compound & space group & case & functional & average DOS within approximately ±0.4 eV of the Fermi level [states/eV per atom] \\
\hline
Pt4B3 & C2/c & on the lattice of Ni4B3 & r2SCAN meta-GGA & 0.204 \\